First-principles data

Task: estimate the r2SCAN+U result for Ba7BiCu4Ir4O24 (P-1).
Answer: heat of formation -1.8 eV/atom

Task: estimate the HSE result for ordered Mg0.5Zn0.5SiAs2 (I-4).
Answer: heat of formation -0.3 eV/atom

Task: estimate the r2SCAN+rVV10 result for potassium scandium tin sulfide (K2Sc4SnS8) (C2/m).
Answer: heat of formation -1.9 eV/atom

Q: What does r2SCAN+U give for W(AsO3)(AsO4) (P213)?
A: The heat of formation is -1.6 eV/atom.